crystal; symmetry; system; theory; result
MnNaO₇P₂; C2; element: Na; r2SCAN+U; "mean binding energy of sodium in the compound 4.23 eV/atom; mean deinsertion voltage from the starting composition to the Na-free host 4.23 V; volume expansion on Na insertion, relative to the empty host 15.9 %; decomposition energy after full sodium extraction (negative if stable) 38 meV per atom; voltage averaged over the extraction of all sodium 4.23 V"
Na2CoP2O7; P-1; element: Na; r2SCAN; "mean binding energy of sodium in the compound 3.99 eV/atom; mean deinsertion voltage from the starting composition to the Na-free host 3.99 V; volume expansion on Na insertion, relative to the empty host 17.5 %; decomposition energy after full sodium extraction (negative if stable) 52 meV per atom; cathode specific energy vs. Na metal 767 Wh/kg"
B₂MnNaO₅; P-1; element: Na; r2SCAN+U; "mean binding energy of sodium in the compound 4.68 eV/atom; mean deinsertion voltage from the starting composition to the Na-free host 4.68 V; volume expansion on Na insertion, relative to the empty host 14.0 %; decomposition energy after full sodium extraction (negative if stable) 199 meV per atom; voltage averaged over the extraction of all sodium 4.68 V"